Crystal; Space group; Functional; Remark; ΔE (vs. P3m1 phase) [meV atom⁻¹]
B1 MgS; -; vdW-DF-cx; doubtful: it includes the strain energy of another functional's geometry; -85.34
cubic SiSn; F4̄3m, no. 216; DFT (LDA); -; -7.89
zinc-blende ZnS; F-43m; Stillinger-Weber (force field); -; 0.00
hawleyite (CdS); -; DFT-PBEsol; -; -0.14